DFT results

Crystal & System & Method & Remark & Result \\
\hline
additional ruthenium atom in the amorphous SrTiO₃ matrix & charge state +4, ground-state site in each structural model, averaged over models & r²SCAN & a learned potential made the glass & Bader partial charge of ruthenium 1.82 e; total magnetisation 2 Bohr magnetons \\
H-covered Ru(0001) (θ = 1 ML, fcc sites) & surface Ru atom (bonded to 4 H and 9 Ru, and to Si of the adsorbate; 0.3 Å above the adsorbate-free surface's top heavy atom; one of 2 alike) beside intact adsorbed SiH3(NEt2), at a coverage of 0.99/nm² & r2SCAN on r2SCAN+rVV10 geometries & - & Bader charge on Ru in the ground state 0.03 e; final-state partial charge on Ru from Bader analysis, including the charge of the core hole -0.26 e \\